First-principles data

Task: estimate the HSE06 (partly with r2SCAN force constants) + T-matrix result for a N-for-P substitution (NP) in B3 AlP (neutral) (remark: not checked against measurements).
Answer: lowest resonant phonon-scattering frequency (sharp or broad, from the scattering phase shifts) 6.5 THz

Task: estimate the HSE06 (partly with r2SCAN force constants) + T-matrix result for a Sn-for-Zn substitution (SnZn) in rhombohedral ZnInGaO₄ [R3m] (ordered model, charge +2) (remark: not checked against measurements; the defect's scattering is probably a little low; a charged defect's resonance can depend on the cell's size; the real, disordered material conducts heat much less well).
Answer: lowest resonant phonon-scattering frequency (sharp or broad, from the scattering phase shifts) 5.1 THz

Q: What does PBEsol (partly with r2SCAN force constants) + T-matrix give for a H-for-N substitution (HN) in cubic BN [F-43m] (charge +1, 1 unpaired electron) (remark: not checked against measurements; the defect's scattering is probably a little low; a charged defect's resonance can depend on the cell's size; leaves out scattering by the defect's spin or reorientation; from a small supercell, whose images affect the defect strongly)?
A: The lowest resonant phonon-scattering frequency (sharp or broad, from the scattering phase shifts) is 23 THz.

Q: What does r2SCAN + T-matrix give for an As-for-Ga substitution (AsGa) in zincblende GaP (neutral) (remark: not checked against measurements)?
A: The lowest resonant phonon-scattering frequency (sharp or broad, from the scattering phase shifts) is 2.0 THz.

Task: estimate the HSE06 (partly with r2SCAN force constants) + T-matrix result for a Ni interstitial defect (Niᵢ) in zincblende GeSi (ordered model, neutral) (remark: not checked against measurements; the real, disordered material conducts heat much less well; rough, as an atom is too loosely held to be harmonic).
Answer: lowest resonant phonon-scattering frequency (sharp or broad, from the scattering phase shifts) 1.6 THz

Task: estimate the PBEsol (partly with r2SCAN force constants) + T-matrix result for an Ir-for-Si substitution (IrSi) in 3C-SiC (charge +1) (remark: not checked against measurements; the defect's scattering is probably a little low; a charged defect's resonance can depend on the cell's size; from a small supercell, whose images affect the defect strongly).
Answer: lowest resonant phonon-scattering frequency (sharp or broad, from the scattering phase shifts) 3.3 THz

Q: What does HSE06 (partly with r2SCAN force constants) + T-matrix give for H on O's site in MgO [Fm-3m] (charge +1) (remark: not checked against measurements; the defect's scattering is probably a little low; a charged defect's resonance can depend on the cell's size)?
A: The lowest resonant phonon-scattering frequency (sharp or broad, from the scattering phase shifts) is 11 THz.

Task: estimate the r2SCAN + T-matrix result for a Cu interstitial defect (Cuᵢ) in wurtzite ZnO [P6₃mc] (charge +1) (remark: not checked against measurements; the defect's scattering is probably a little low; a charged defect's resonance can depend on the cell's size).
Answer: lowest resonant phonon-scattering frequency (sharp or broad, from the scattering phase shifts) 1.6 THz

Q: What does HSE06 (partly with r2SCAN force constants) + T-matrix give for a Se-for-N substitution (SeN) in wurtzite AlN [P6₃mc] (charge -1) (remark: not checked against measurements; the defect's scattering is probably a little low; a charged defect's resonance can depend on the cell's size)?
A: The lowest resonant phonon-scattering frequency (sharp or broad, from the scattering phase shifts) is 4.3 THz.

Q: What does HSE06 (partly with r2SCAN force constants) + T-matrix give for Na on a lattice site (NaC) in cubic diamond (C) (charge +1, 2 unpaired electrons) (remark: not checked against measurements; leaves out scattering by the defect's spin or reorientation; rough, as its spin state depends on the k-points)?
A: The lowest resonant phonon-scattering frequency (sharp or broad, from the scattering phase shifts) is 6.2 THz.

Task: estimate the r2SCAN + T-matrix result for a Zr-for-Si substitution (ZrSi) in beta-Si₃N₄ (neutral) (remark: not checked against measurements; this method makes the pure crystal's conductivity far too high).
Answer: lowest resonant phonon-scattering frequency (sharp or broad, from the scattering phase shifts) 4.0 THz

Q: What does r2SCAN + T-matrix give for Gd on a lattice site (GdSi) in diamond cubic Si [Fd-3m] (charge +1, Gd relaxed off the site) (remark: not checked against measurements)?
A: The lowest resonant phonon-scattering frequency (sharp or broad, from the scattering phase shifts) is 1.3 THz.

Task: estimate the PBEsol (partly with r2SCAN force constants) + T-matrix result for Cr on a lattice site (CrGe) in diamond-cubic Ge [Fd-3m] (neutral, 2 unpaired electrons) (remark: not checked against measurements; leaves out scattering by the defect's spin or reorientation; from a small supercell, whose images affect the defect strongly; the host's gap nearly or wholly closes in this functional; sensitive to a small gap between the defect's levels).
Answer: lowest resonant phonon-scattering frequency (sharp or broad, from the scattering phase shifts) 1.9 THz

Q: What does PBEsol (partly with r2SCAN force constants) + T-matrix give for a B-for-Ga substitution (BGa) in cubic GaSb (neutral) (remark: not checked against measurements; the host's gap nearly or wholly closes in this functional)?
A: The lowest resonant phonon-scattering frequency (sharp or broad, from the scattering phase shifts) is 2.6 THz.

Task: estimate the HSE06 (partly with r2SCAN force constants) + T-matrix result for an As-for-B substitution (AsB) in zincblende BP (charge +2) (remark: not checked against measurements; from a small supercell, whose images affect the defect strongly).
Answer: lowest resonant phonon-scattering frequency (sharp or broad, from the scattering phase shifts) 5.2 THz

Q: What does r2SCAN + T-matrix give for the O vacancy in corundum (Al₂O₃) (charge +2) (remark: not checked against measurements; the defect's scattering is probably a little low; a charged defect's resonance can depend on the cell's size; a lower structure may have been missed; this charge state may not be the stable one)?
A: The lowest resonant phonon-scattering frequency (sharp or broad, from the scattering phase shifts) is 8.9 THz.

Q: What does r2SCAN + T-matrix give for a F interstitial defect (Fᵢ) in alpha-GaN (charge +1) (remark: not checked against measurements; the defect's scattering is probably a little low; a charged defect's resonance can depend on the cell's size; rough, as an atom is too loosely held to be harmonic; its structure depends on the supercell's size)?
A: The lowest resonant phonon-scattering frequency (sharp or broad, from the scattering phase shifts) is 1.3 THz.